Computed values

Zn$_{2}$SnGeN$_{4}$ (I$\bar{4}$), +0.5% uniaxial strain along [001] by DFT (r2SCAN) → unit-cell edge length a 4.638 Å, c lattice constant 9.212 Å, density ρ 6.338 g/cm^3, mean NN distance 1.939 Å, smallest first-neighbour distance of zinc 2.036 Å, d$_{max}$ from Zn to its first coordination shell 2.058 Å
WGeSi (I4mm) by DFT (PBEsol) → unit-cell edge length a 3.255 Å, c lattice constant 8.009 Å, density ρ 11.14 g/cm^3, mean NN distance 2.629 Å
CsLaIn$_{2}$I$_{6}$ (R3), -0.8% biaxial strain in the (0001) plane by DFT (r2SCAN) → unit-cell edge length a 8.701 Å, c lattice constant 23.52 Å, density ρ 4.079 g/cm^3, mean NN distance 3.297 Å, smallest first-neighbour distance of iodine 3.168 Å, d$_{max}$ from I to its first coordination shell 3.817 Å
V$_{6}$WMo (P4/mmm) by DFT (r2SCAN) → unit-cell edge length a 4.276 Å, c lattice constant 6.053 Å, density ρ 8.783 g/cm^3, mean NN distance 2.618 Å
Ga$_{2}$PbBr$_{6}$ (R3), -4.5% biaxial strain in the (0001) plane by HSE06+D3 → unit-cell edge length a 6.682 Å, c lattice constant 23.12 Å, density ρ 4.603 g/cm^3, mean NN distance 2.459 Å, smallest first-neighbour distance of lead 3.059 Å, d$_{max}$ from Pb to its first coordination shell 3.060 Å
Y4Ge2N (I4/mmm) by DFT (r2SCAN) → unit-cell edge length a 4.576 Å, c lattice constant 15.26 Å, density ρ 5.351 g/cm^3, mean NN distance 2.558 Å
NiCuTe (F$\bar{4}$3m) by DFT (r2SCAN) → unit-cell edge length a 5.825 Å, density ρ 8.394 g/cm^3, mean NN distance 2.522 Å, smallest first-neighbour distance of nickel 2.522 Å, d$_{max}$ from Ni to its first coordination shell 2.522 Å
FrCsPb2F6 (Fm-3m), -2.4% biaxial strain in the (111) plane by hybrid DFT (HSE06) → unit-cell edge length a 9.699 Å, density ρ 6.451 g/cm^3, mean NN distance 2.613 Å, smallest first-neighbour distance of lead 2.424 Å, d$_{max}$ from Pb to its first coordination shell 2.425 Å, strain along the (111) plane normal 2.982 %
GaAs by DFT (r2SCAN) → unit-cell edge length a 5.667 Å, density ρ 5.280 g/cm^3, mean NN distance 2.454 Å, mean As–neighbor distance (4 nearest neighbors) 2.454 Å [experiment: a = 5.65 Å (unstrained), density 5.316 g/cm³ (zincblende, 300 K)]
TiAg2Au (Fmmm) by DFT (r2SCAN) → unit-cell edge length a 5.634 Å, b 5.637 Å, c lattice constant 8.627 Å, density ρ 11.16 g/cm^3, mean NN distance 2.817 Å, mean Au–neighbor distance (12 nearest neighbors) 2.897 Å
V$_{3}$P (Pm$\bar{3}$n) by DFT (r2SCAN) → unit-cell edge length a 4.600 Å, density ρ 6.273 g/cm^3, mean NN distance 2.368 Å
LiNbO3-type ZnGeO3 (R3c), +2% uniaxial strain along [11-20] by DFT (r2SCAN) → unit-cell edge length a 5.017 Å, c lattice constant 12.99 Å, density ρ 6.461 g/cm^3, mean NN distance 1.895 Å, smallest first-neighbour distance of germanium 1.869 Å, d$_{max}$ from Ge to its first coordination shell 1.977 Å
Sc3Zr2TiCo6 (Cmmm) by DFT (r2SCAN) (remark: doubtful) → unit-cell edge length a 4.436 Å, b 13.31 Å, c lattice constant 6.315 Å, density ρ 6.400 g/cm^3, mean NN distance 2.670 Å, smallest first-neighbour distance of titanium 2.641 Å
Sn$_{2}$Ge$_{3}$S$_{2}$Se$_{3}$ (R3m), -1.5% uniaxial strain along [0001] by DFT (r2SCAN) → unit-cell edge length a 3.964 Å, c lattice constant 53.68 Å, density ρ 5.158 g/cm^3, mean NN distance 2.666 Å, smallest first-neighbour distance of tin 2.688 Å, d$_{max}$ from Sn to its first coordination shell 3.344 Å
B2 IrAl (Pm-3m) by DFT (r2SCAN) → unit-cell edge length a 2.993 Å, density ρ 13.58 g/cm^3, mean NN distance 2.592 Å, smallest first-neighbour distance of iridium 2.592 Å, d$_{max}$ from Ir to its first coordination shell 2.592 Å [experiment: a = 2.987 Å (B2, Ir-rich, nominal 49 at.% Al, powder metallurgy alloy, XRD), density 13.709 g/cm³ (X-ray)]
TlInSeCl$_{6}$ (I$\bar{4}$), -0.8% uniaxial strain along [001] by DFT (r2SCAN) → unit-cell edge length a 7.030 Å, c lattice constant 9.835 Å, density ρ 4.174 g/cm^3, mean NN distance 2.651 Å, smallest first-neighbour distance of thallium 3.486 Å, d$_{max}$ from Tl to its first coordination shell 3.515 Å